First-principles data

Q: What does DFT (r2SCAN) give for diffusion of interstitial bromine in scandium trialuminide (No. 221) (resting state: Br_Al + kicked-out Al, values at the highest TS for 3D diffusion, Br coordination: 3 Al + 2 Sc, off-lattice host Al)?
A: The Bader charge on Br is -1.35 e and the Br Bader volume is 22.2 Å3.

Q: What does r2SCAN+rVV10 on rev-vdW-DF2 geometries give for an ordered monolayer of the thiol C12H23F3S (R-SH → RS* + H*, R = 12,12,12-trifluorododecyl, H* on a surface anion) on bare monoclinic ZrO2(-111) (2.25 molecules per nm², 1 per cell) (remark: this kind of calculation missed its lab check; such changes were mostly too negative)?
A: The coating-induced vacuum level shift without band bending is -0.29 eV.

Task: estimate the harmonic transition-state theory on RPBE//rev-vdW-DF2 result for the decomposition of surface-bound CH3CH(CH3)OH to surface-bound CH3CH(CH3)O and H on Ru(0001) with 9.8 coadsorbed O atoms per nm² (lateral cell area: 1.02 nm²) (remark: may be too fast, as any rise to the separated fragments isn't counted).
Answer: log10 k_fwd (s⁻¹) at 200 °C 0.1, log10 k_fwd (s⁻¹) at 300 °C 2.3 and log10 k_fwd (s⁻¹) at 400 °C 3.9

Q: What does DFT (r2SCAN) give for Nb diffusion along the Ru(0001)/Ti-terminated TiN(111) coincidence interface (domain-matched at 16:13 surface unit cells, 13.9° twist, TiN carrying strains of 0.3% and 0.3%) (remark: this method missed its lab check; an idealized interface)?
A: The Q ∥ [2-1-10] (incl. any defect formation) is 4.16 eV, the Q ∥ [01-10] (incl. any defect formation) is 4.16 eV, the activation energy in the easiest direction minus the bulk value is -0.89 eV and the E_a,gb(min) − E_a,bulk + ΔE_seg is -1.08 eV.

Task: estimate the DFT (r2SCAN) result for Cl substituting for Cu at the metastable form of the coincidence interface of Al-terminated θ-CuAl2(001) with Ta-terminated WC-type TaN(0001) (substituting for Cu 2.2 Å from the interface plane, one solute atom per 1.08 nm², matched at 3:15 surface cells, rotated by 15°, TaN strained by 0.1% and -3.7%) (remark: not checked against measurements; an idealized interface, with no sites tried inside the TaN; the clean interface may be only metastable; may depend strongly on the coverage; the solute relaxes over 1 Å off that site).
Answer: segregation energy from its most stable form, off the lattice sites beside an empty Cu site, in bulk CuAl2 (negative if bound) -1.36 eV

Task: estimate the DFT (PBEsol) result for the band of the antisymmetric C-H stretch of CH2 bonded to two C (mixed with the antisymmetric C-H stretch of CH2 bonded to C and Si; one mode per cell) at the reacting site before the step O-H* + O-Si(nPr)Cl2* → (O)2Si(nPr)Cl* + HCl (earlier: Si(nPr)Cl3 binds at O-H and loses Cl as HCl) on amorphous SiO2 with 4.1 OH per nm² (1.5 nm² cell) (remark: such values missed their lab check in r2SCAN+rVV10; one small patch, and a learned potential made the glass).
Answer: harmonic frequency ω 2992 1/cm

Task: estimate the HSE06 + transition-state theory with a kT/h prefactor result for a Si dangling bond (backed by two Si and one Ge, a centre of the Pb family) near the interface of Si0.5Ge0.5(001)/SiO2 interface with Si0.5Ge0.5 pseudomorphically strained to Si (0.9 Å into the Si0.5Ge0.5 from interface 1, total charge 0, reaction: Si-F + H2O → Si-OH + HF) (remark: one path at one site in one model; not checked against measurements).
Answer: log10 k_r (s⁻¹, ZPE-corrected, T = 125 °C) 1.5 and log10 k_r (s⁻¹, ZPE-corrected, T = 400 °C) 6.4

Q: What does r2SCAN+rVV10//rev-vdW-DF2 give for the reaction 2 Ni(Me-amd)2(g) + SiH3CH3(g) → Ni2Si(s) + 4 CH3NC(CH3)NCH2(g) + 7/2 H2(g) + CH3(g) (Me-amd: N,N'-dimethylacetamidinate) (remark: this method missed its lab check, putting depositions too far uphill)?
A: The reaction energy without zero-point or thermal corrections is 4.59 eV, the Gibbs reaction energy at 200 °C, all gases at 1 bar each is 0.13 eV, the Gibbs reaction energy at 300 °C, all gases at 1 bar each is -0.63 eV and the Gibbs reaction energy at 400 °C, all gases at 1 bar each is -1.40 eV.

Q: What does PBEsol ΔSCF on r2SCAN+rVV10 geometries give for a Si atom (bonded to 2 H and 2 N, and to O of the surface) of intact adsorbed SiH2(NMe2)2 on hydroxylated monoclinic HfO2(-111), with 2.3 terminal OH and 2.3 bridging OH per nm² (coverage 0.76 per nm²) (remark: its lab check passed, but had no case like this; a bond of the surface opens)?
A: The E_B(Si 2p3/2) (adsorbate-free surface E_vac = 0, calibrated to one experimental line) is 106.02 eV.

Task: estimate the PBEsol ΔSCF on r2SCAN geometries result for the bismuth–indium complex (BiSi–InSi) in silicon-I (charge 0, atom: Si with 3 Si at 2.33 Å and 1 In at 2.49 Å, 2.5 Å from the defect) (remark: such values missed their lab check; one k-point can split like atoms by about 0.3 eV; the frozen core may make Si's shifts 10 to 20% too large).
Answer: Si 2p core-level shift relative to the perfect crystal -0.43 eV

Task: estimate the HISS result for the lithium–magnesium complex (LiGa–MgGa) in wurtzite gallium nitride (total magnetic moment 1 μB for q = -2 and 0 μB for q = -3) (remark: the pair isn't bound at some charges; such values missed their lab check).
Answer: classical (Franck-Condon) emission energy for radiative electron capture at charge -2 0.73 eV, vertical electron photoionization energy of the defect in charge state -3 2.44 eV, vertical optical emission energy, defect to valence band, charge -3 before capture 1.62 eV and Franck-Condon photoionization energy for hole release from charge -2 3.33 eV

Q: What does DFT (r2SCAN) give for Ge segregant at the N-terminated Rh(111)/TiN(111) coincidence interface (solute replacing the most open Rh atom, one per 1.00 nm², 16:13 surface-cell coincidence, 13.9° rotation, strain on TiN -0.4% and -0.4%) (remark: not checked against measurements; an idealized interface, with no sites tried inside the TiN)?
A: The impurity segregation energy with respect to the substitutional position in bulk Rh (negative = attractive) is -0.12 eV.

Q: What does RPBE//rev-vdW-DF2 give for the reaction ZrBr4(g) + 13/6 [AlI3]2(g) + 13/2 H2(g) → ZrAl3(s) + 4/3 AlBr3(g) + 13 HI(g) (remark: this method missed its lab check, putting depositions too far uphill)?
A: The reaction energy without zero-point or thermal corrections is 12.71 eV, the Gibbs reaction energy at 200 °C, all gases at 1 bar each is 8.95 eV, the Gibbs reaction energy at 300 °C, all gases at 1 bar each is 8.27 eV and the Gibbs reaction energy at 400 °C, all gases at 1 bar each is 7.60 eV.

Q: What does r2SCAN+rVV10 give for one Zr atom on a perfect GaSe monolayer without a substrate (saddle-point geometry for through-sheet diffusion)?
A: The sheet deformation energy is 4.08 eV.

Q: What does DFT (r2SCAN) give for an O atom (bonded to 3 In at 2.04 to 2.12 Å) in amorphous In-Zn-O with In:Zn = 5:1 (quenched, defect-free, sample ID 5) (remark: such values missed their lab check; a learned potential made the glass; the sign means little, as η is near 1)?
A: The ¹⁷O quadrupole coupling C_Q (eQV_zz/h) is -4.67 MHz and the EFG asymmetry parameter η is 0.94.

Task: estimate the RPBE on r2SCAN geometries result for vacancy-mediated migration of magnesium in AlIr (No. 221) (on the Al sublattice, in a pair with one Al vacancy) (remark: the same calculation in r2SCAN missed its lab check).
Answer: activation energy of diffusion at a fixed vacancy concentration 2.56 eV

Task: estimate the DFT (r2SCAN) result for Zn migration by the vacancy mechanism in ZrB2 (P6/mmm) (on Zr's site, paired with a vacancy of Zr, rich limits set by the pure elements or spontaneous vacancies, ignoring other compounds) (remark: this method missed its lab check; may not be converged with the cell's size; diffusion in real samples may be far faster).
Answer: Q with thermal equilibrium vacancies (Zr-rich limit) 9.80 eV and Q with thermal equilibrium vacancies (B-rich limit) 6.60 eV

Task: estimate the PBE0-D3(BJ)/SMD//B3LYP-D4 result for the aqueous cleavage of the Si-O bond of Si(CF3)(OH)2-OSiH3 (a cluster model of a low-k film or a silane's monolayer) by OH⁻ (3 extra explicit H2O, [etchant] = 1 M, associative pathway) (remark: this method missed its lab check).
Answer: ΔG‡ at 25 °C (maximum rise in G from the reactants or any prior minimum) 52.4 kJ/mol and decadic logarithm of the Eyring–Polanyi rate per bond in s⁻¹ at 25 °C with etchant at 1 mol dm⁻³ 3.6

Q: What does DFT (r2SCAN) give for the F-decorated V_N near the interface between Si3N4 and the polar GaN surfaces (3.4 Å inside the a-Si3N4 layer, measured from interface 1 with the Ga-face (0001) of GaN) (remark: one site in one model; not checked against measurements)?
A: The energy released on binding a free F atom, with the defect in charge state 0 both before and after is 5.59 eV, the F BE w.r.t. isolated atom (Fermi level at GaN VB maximum, positive = bound) is 6.45 eV, the energy gain on capture of a neutral F atom from vacuum (Fermi level at the centre of the GaN gap, positive if exothermic) is 5.27 eV and the BE w.r.t. free F atom (positive = bound, E_F at GaN CB edge) is 5.59 eV.

Q: What does HSE06 on r2SCAN geometries give for an O atom (bonded to 1 In and 3 Ga; to 1 In and 2 Ga without the defect; 3.98 Å from the defect) at interstitial H (charge -1; as a hydroxyl; nearest metals Ga at 2.6 Å, In at 2.7 Å, Ga at 2.8 Å, Ga at 2.9 Å and Ga at 3.2 Å) in amorphous In-Ga oxide (In:Ga = 1:5) (remark: such values missed their lab check; a learned potential made the glass; metals trap two of the electrons, and in HSE06 such forms are almost never as stable as charge +1; includes a lasting rearrangement of the glass; the sign means little, as η is near 1)?
A: The ¹⁷O quadrupole coupling C_Q (eQV_zz/h) is -2.84 MHz.

Q: What does PBE0-D3(BJ)/SMD//B3LYP-D4 give for the aqueous cleavage of the Si-N bond of Si(OH)3-NHSiH3 (a cluster model of silicon nitride) by HF2⁻ (no further explicit waters, etchant at 1 mol/L, associative path) (remark: this method missed its lab check; with so few waters the barrier may be far off; ωB97M-V's Si-N barriers are far below those from measured etch rates)?
A: The ΔG‡ at 25 °C (maximum rise in G from the reactants or any prior minimum) is 47.2 kJ/mol and the decadic logarithm of the Eyring–Polanyi rate per bond in s⁻¹ at 25 °C with etchant at 1 mol dm⁻³ is 4.5.

Task: estimate the harmonic transition-state theory on r2SCAN+rVV10//rev-vdW-DF2 result for SiClOCH3* → SiOCH3* + Cl* on Si-terminated ZrSi2(021) (c < a < b) (remark: the same calculation in rev-vdW-DF2 missed its lab check on barriers).
Answer: log10 k_fwd (s⁻¹) at 200 °C 6.3, log10 k_fwd (s⁻¹) at 300 °C 7.4, log10 k_fwd (s⁻¹) at 400 °C 8.2 and log10 of the reverse rate constant in s⁻¹ at 300 °C, per site at unit coverages 1.0

Task: estimate the binary-encounter-Bethe (BEB) theory on G0W0 levels//ωB97X-D3(BJ) result for gaseous AsH2(OEt) (name: ethoxyarsine) (remark: not checked against measurements).
Answer: Maxwell-averaged electron ionisation rate coefficient ⟨σv⟩ at T_e = 2 eV 2.7e-16 m³/s, Maxwell-averaged electron ionisation rate coefficient ⟨σv⟩ at T_e = 3 eV 2.4e-15 m³/s, Maxwell-averaged electron ionisation rate coefficient ⟨σv⟩ at T_e = 5 eV 1.6e-14 m³/s and Maxwell-averaged electron ionisation rate coefficient ⟨σv⟩ at T_e = 10 eV 8.5e-14 m³/s

Q: What does RPBE//r2SCAN+rVV10 give for the reaction Ga* + 3 F* + 3 Hacnac(g) → Ga vacancy + Ga(acnac)3(g) + 3 HF(g) (acnac = 4-iminopent-2-en-2-olate) at a top Ga atom (originally bonded to 3 F and 2 O) on fluorinated β-Ga2O3(010), with 11.6 F per nm² (1.37 nm² cell) (remark: r2SCAN+rVV10 missed its lab check on which materials etch; the surface is metastable, as it has a lower form)?
A: The net reaction energy per atom removed is 2.54 eV.

Q: What does hybrid DFT (HSE06) give for the nitrogen–nitrogen complex (NO–NO) in ordered Hf0.5Zr0.5O2 (No. 7) (polar orthorhombic phase, Hf and Zr in alternate (001) planes, charge +1, spin 1/2, on the O site with 1 Hf and 2 Zr at a mean 2.11 Å and the O site with 1 Hf and 2 Zr at a mean 2.11 Å, about C1 symmetry, nucleus: O with 2 Zr at 2.11 to 2.34 Å and 2 Hf at 2.14 to 2.16 Å, 2.53 Å from the atom with the most spin)?
A: The isotropic part of the ¹⁷O hyperfine tensor is -4.95 MHz, the axial component of the ¹⁷O hyperfine tensor, (A∥ − A_iso)/2 is -1.62 MHz, the ¹⁷O quadrupole coupling constant is -1.33 MHz, the EFG asymmetry parameter η is 0.79, the integrated spin magnetization in the atom's Voronoi volume is 0.007 electrons and the s-projected spin magnetization within the atom's PAW sphere is 0.001 electrons.

Task: estimate the ωB97M-V/SMD//B3LYP-D4 with no outer waters result for the aqueous conversion of [Fe(C2H8N2)3]³⁺ (octahedral, doublet, ligand bound by 6 amine N) to [Fe(C2H8N2)3]³⁺ (octahedral, sextet, ligand bound by 6 amine N) (ligand, in any protonation state: ethylenediamine) (remark: not checked against measurements).
Answer: Gibbs energy change under standard-state conditions at 25 °C 25.9 kJ/mol

Task: estimate the G0W0@ωB97X-D3(BJ)//ωB97X-D3(BJ) result for gaseous GaH(OtBu) (name: (tert-butoxo)hydridogallium) (remark: not checked against measurements).
Answer: binding energy of occupied level 1, counted from the highest, with levels of like energy grouped 7.9 eV, binding energy of occupied level 2, counted from the highest, with levels of like energy grouped 10.1 eV, binding energy of occupied level 3, counted from the highest, with levels of like energy grouped 10.3 eV, binding energy of occupied level 4, counted from the highest, with levels of like energy grouped 10.8 eV, binding energy of occupied level 5, counted from the highest, with levels of like energy grouped 12.0 eV and binding energy of occupied level 6, counted from the highest, with levels of like energy grouped 12.5 eV

Task: estimate the r2SCAN on HSE06 geometries result for F on O's site next to Si on Ge's site in alpha-quartz GeO2 (P3121) (charge 0, spin 1/2, about C1 symmetry, nucleus: O with 2 Ge at 1.74 to 1.75 Å, 3.37 Å from the atom with the most spin) (remark: this charge is never the stable one; in a test radical the isotropic part was over 25% off the all-electron value).
Answer: isotropic part of the ¹⁷O hyperfine tensor -10.2 MHz and axial component of the ¹⁷O hyperfine tensor, (A∥ − A_iso)/2 -0.69 MHz

Task: estimate the DFT (r2SCAN) result for an O atom (bonded to 1 In and 2 Ga; 2.87 Å from the defect) at an O vacancy with one H 2.1 Å away (charge -1; as H on metal; the missing O was bonded to 2 In and 1 Ga; the metals nearest to the vacant site are Ga at 1.6 Å, In at 2.0 Å, In at 2.2 Å, In at 3.7 Å and Ga at 3.7 Å) in amorphous In-Ga-O with In:Ga = 1:1 (remark: such values missed their lab check; a learned potential made the glass; it may ionize in a larger cell; metals trap two of the electrons, and in HSE06 such forms are almost never as stable as charge +1).
Answer: ¹⁷O quadrupole coupling C_Q (eQV_zz/h) 5.43 MHz and EFG asymmetry parameter η 0.38

Q: What does r2SCAN with a full core hole give for an O atom (neighbours Ga at 1.80 Å (which has 4 O), Ga at 1.86 Å (4 O), In at 2.50 Å (6 O)) in amorphous In-Ga-Zn oxide (In:Ga:Zn = 1:4:1) (defect-free, quenched sample 1, 1 eV broadening, energy scale calibrated to ZnO's measured peak) (remark: not checked against measurements; a learned potential made the glass)?
A: The cross section at the 1st of 4 maxima in the O K-edge NEXAFS spectrum is 1.07 Mb, the σ_abs at O K-edge peak 2 of 4 is 1.04 Mb, the photoabsorption cross-section σ at the 3rd of 4 O K-edge peaks is 0.46 Mb and the O K-edge absorption cross section at the 4th of 4 peaks is 0.35 Mb.

Q: What does DD-PBE0 on r2SCAN geometries give for an extra Ta atom in fluorosilicate glass (SiOF) with 7% F (charge +1, Fermi level at mid-gap, mean over cells' lowest sites) (remark: not checked against measurements; the glass is a bond-switching model)?
A: The solution energy (atomic Ta reference) is -3.58 eV.

Q: What does TASK on r2SCAN geometries give for hexagonal GaN (P63mc) with Cl substituting for 2.78% of the N atoms (1.2×10²¹ cm⁻³) (periodic dopants in the neutral charge state, lattice vectors of the r2SCAN-relaxed undoped host, spin-orbit effects omitted) (remark: not checked against measurements)?
A: The Fermi energy above the conduction band edge for jellium doping of the pure host to the same electron density is 1.824 eV.